Simulation summary

Compound, System, Functional, Remark, ¹¹⁵In C_Q [MHz]
non-crystalline InGaZnO4, "In atom (bonded to 5 O; 2.56 Å from the defect) at interstitial H (charge +1; as a hydroxyl; nearest metals Ga at 2.6 Å, In at 2.6 Å, Zn at 2.6 Å, Zn at 2.9 Å and Ga at 3.2 Å)", LAK on r²SCAN geometries, "such values missed their lab check, which had only other elements; a learned potential made the glass; includes a lasting rearrangement of the glass", 191